{"formula": "EuOsRhSi₂", "sg": "I4̄m2, No. 119", "xc": "DFT (r2SCAN)", "orbital-resolved DOS at EF for Eu 5d (eV⁻¹ per Eu atom)": 0.36, "orbital-resolved DOS at EF for Eu 4f (eV⁻¹ per Eu atom)": 1.35, "orbital-resolved DOS at EF for Os 5d (eV⁻¹ per Os atom)": 0.53, "orbital-resolved DOS at EF for Rh 4d (eV⁻¹ per Rh atom)": 0.25, "orbital-resolved DOS at EF for Si 3p (eV⁻¹ per Si atom)": 0.20}
{"formula": "TmIrSn", "sg": "P6̄2m, No. 189", "xc": "DFT (r2SCAN)", "orbital-resolved DOS at EF for Tm 5d (eV⁻¹ per Tm atom)": 0.58, "orbital-resolved DOS at EF for Ir 5d (eV⁻¹ per Ir atom)": 0.49, "orbital-resolved DOS at EF for Sn 5s (eV⁻¹ per Sn atom)": 0.017, "orbital-resolved DOS at EF for Sn 5p (eV⁻¹ per Sn atom)": 0.51}